Calculated properties

PBE0-D3(BJ)//ωB97X-D3(BJ) gives the gas-phase dissociative ionization e⁻ + SiEtCl2 → SiEtCl⁺ + Cl + 2 e⁻ (remark: not checked against measurements) a thermochemical threshold at 0 K of 11.75 eV. B2GP-PLYP-D3(BJ)//ωB97X-D3(BJ) predicts that the appearance of I⁺ from gaseous TiCl3I under electron impact (co-products: TiCl3 + 2 e⁻) (remark: not checked against measurements; includes a large, rough spin-orbit shift) has a thermochemical threshold at 0 K of 12.98 eV. r²SCAN-D4//ωB97X-D3(BJ) gives the EI fragmentation InBr3(C2H4) + e⁻ → [C2H4]⁺ + InBr3 + 2e⁻ (gas phase) (remark: not checked against measurements) a thermochemical threshold at 0 K of 10.69 eV. r²SCAN-D4//ωB97X-D3(BJ) gives the gas-phase dissociative ionization e⁻ + As(NMe2) → As⁺ + NMe2 + 2 e⁻ (remark: not checked against measurements; a ground state's spin is unsure; an atom's spin-orbit lowering may be too small) a thermochemical threshold at 0 K of 12.12 eV. ωB97M-V//ωB97X-D3(BJ) predicts that electron-impact cracking of ZnH(NH2) gas to ZnH⁺ + NH2 + 2e⁻ (remark: not checked against measurements) has a thermochemical threshold at 0 K of 11.45 eV. ωB97M-V//ωB97X-D3(BJ) predicts that the gas-phase dissociative electron attachment e⁻ + WO2(OiPr)2 → WO2(OiPr)⁻ + OiPr (remark: not checked against measurements) has a thermochemical threshold at 0 K of 2.63 eV. B2GP-PLYP-D3(BJ)//ωB97X-D3(BJ) gives BCl⁻ formation by electron attachment to gas-phase BClBr with loss of a neutral bromine atom (remark: not checked against measurements) a thermochemical threshold at 0 K of 2.82 eV. ωB97M-V//ωB97X-D3(BJ) gives dissociative electron attachment to gas-phase HfF4(NH3) yielding F⁻ and HfF3(NH3) (remark: not checked against measurements) a thermochemical threshold at 0 K of 3.73 eV.